First-principles data

Within DFT-r2SCAN, the (11-3) surface plane of Al5V4 (C2/m) is found to have a work function of 4.4 eV. Within DFT-r2SCAN, the (011) surface of PdGe2 (Pnnm) is found to have a work function of 4.6 eV. The (111) surface plane of Ti2ZrGe (P4_2/n) was studied in DFT-r2SCAN, where its work function equals 3.6 eV. Within DFT-r2SCAN, the (20-21) surface of Lu3In (P63/mmc) is found to have a work function of 3.5 eV.